Computed values

Calculations on MgLuIn3Tl3 (P-4m2) (-0.5% biaxial strain in the (001) plane) with GGA-PBEsol yield a length of lattice vector a of 4.517 Å, a lattice constant c of 9.640 Å, a calculated density of 9.769 g/cc, an average distance from each atom to its closest neighbor of 3.194 Å, a shortest Tl–neighbor distance in the first coordination shell of 3.194 Å and a largest Tl–ligand distance in the first coordination shell of 3.335 Å.